Simulation summary

At the r2SCAN level, a (101)-oriented double perovskite ReMgSr2O6 surface (half a layer of Mg termination above O) shows a moment within spheres of topmost atoms (Re) of 0.37 μB.